1. CH3CH(CH3)OH adsorbed on CH2CHCH2-precovered Mo(110) with 2.7 CH2CHCH2 per nm², cell cross-section 1.12 nm^2: rev-vdW-DF2 shortest O–Mo bond length between adsorbate and surface 2.40 Å, d_max(C-C) within the adsorbate 1.52 Å, length of the C–O bond in the adsorbed state 1.46 Å